Simulation summary

According to B3LYP-D4/C-PCM with no outer waters, aqueous [Mn(C6H4N3)(H2O)5]⁺ (octahedral, sextet, ligand bound by 1 ring N; ligand, in any protonation state: benzotriazole) (remark: a structure keeps a stray imaginary mode) has a distance from the Mn center to the ligand's coordinated ring nitrogen of 2.191 angstrom, a distance from Mn to the nearest coordinated water oxygen of 2.197 angstrom and a longest Mn–OH2 bond length of 2.256 angstrom.